{"formula": "Si(100)-(2×1):H with H–Si–Si–H dimers", "case": "intact adsorbed AlCl3, adsorbed at a surface density of 0.85 × 10¹⁴ per cm²", "xc": "r²SCAN on r²SCAN+rVV10 geometries", "E_vac(with adsorbate) − E_vac(without adsorbate) [eV]": 0.67}
{"formula": "hydroxylated monoclinic HfO2(-111) surface (2.3 terminal OH/nm², 2.3 bridging OH/nm²)", "case": "adsorbed product of the step O-Hf(NMe2)3* + H2O → O-Hf(NMe2)2(OH)* + HNMe2 (earlier: Hf(NMe2)4 binds at O-H and loses NMe2 as HNMe2), adsorbed at a surface density of 0.76 × 10¹⁴ per cm²", "xc": "r²SCAN on r²SCAN+rVV10 geometries", "remark": "the product may have lower forms", "E_vac(with adsorbate) − E_vac(without adsorbate) [eV]": -0.66}
{"formula": "bare, unpassivated (0001) surface of the α polymorph of Al2O3", "case": "reacted AlMe3 (split into CH3Al (on O) and 2 × CH3 (on Al)), adsorbed at a surface density of 0.73 × 10¹⁴ per cm²", "xc": "r²SCAN on r²SCAN+rVV10 geometries", "remark": "other products may be lower", "E_vac(with adsorbate) − E_vac(without adsorbate) [eV]": 0.75}
{"formula": "β-Si3N4(0001) with 6.0 NH2 and 6.0 NH per nm²", "case": "adsorbed product of the step N-MoCl4* + N2H4 → N-MoCl3(NHNH2)* + HCl (earlier: MoCl5 binds at N-H and loses Cl as HCl), coverage 0.67 per nm²", "xc": "r²SCAN on r²SCAN+rVV10 geometries", "remark": "the product may have lower forms", "E_vac(with adsorbate) − E_vac(without adsorbate) [eV]": 1.46}
{"formula": "α-cristobalite SiO2 (101) with silanol number αOH = 4.9 nm⁻² (single silanols)", "case": "adsorbed product of the step O-H* + AlEt3 → O-AlEt2* + C2H6, adsorbed at a surface density of 0.61 × 10¹⁴ per cm²", "xc": "r²SCAN on r²SCAN+rVV10 geometries", "remark": "the product may have lower forms", "E_vac(with adsorbate) − E_vac(without adsorbate) [eV]": 0.06}
{"formula": "InGaZnO4 (amorphous, bare surface)", "case": "reacted Si2H6 (split into H3OSi (with O from the slab, with no bond to the surface) and SiH3 (on O)), adsorbed at a surface density of 0.86 × 10¹⁴ per cm²", "xc": "r²SCAN on r²SCAN+rVV10 geometries", "remark": "one small patch, and a learned potential made the glass; other products may be lower", "E_vac(with adsorbate) − E_vac(without adsorbate) [eV]": -0.39}
{"formula": "bare Ge(100), with buckled dimers (p(2×2))", "case": "reacted O2 (split into 2 × O (on Ge)), coverage 0.78 per nm²", "xc": "r²SCAN on r²SCAN+rVV10 geometries", "remark": "other products may be lower", "E_vac(with adsorbate) − E_vac(without adsorbate) [eV]": 0.22}
{"formula": "bare Si0.5Ge0.5(100), with buckled dimers (p(2×2))", "case": "reacted MoO2Cl2 (split into ClMoO2 (on Ge and Si) and Cl (on Si)), coverage 0.82 per nm²", "xc": "r²SCAN on r²SCAN+rVV10 geometries", "remark": "one random arrangement of the alloy; other products may be lower", "E_vac(with adsorbate) − E_vac(without adsorbate) [eV]": 0.18}
{"formula": "clean MgO(100) slab", "case": "intact adsorbed MoO2Cl2, adsorbed at a surface density of 0.71 × 10¹⁴ per cm²", "xc": "r²SCAN on r²SCAN+rVV10 geometries", "remark": "a bond of the surface opens", "E_vac(with adsorbate) − E_vac(without adsorbate) [eV]": 1.10}
{"formula": "AlN(10-10) surface with every topmost Al capped by one NH2 and every topmost N by one H", "case": "adsorbed product of the step N-H* + N-AlMe2* → (N)2AlMe* + CH4 (earlier: AlMe3 monomer binds at N-H and loses Me as CH4), adsorbed at a surface density of 1.08 × 10¹⁴ per cm²", "xc": "r²SCAN on r²SCAN+rVV10 geometries", "remark": "the product may have lower forms", "E_vac(with adsorbate) − E_vac(without adsorbate) [eV]": 0.07}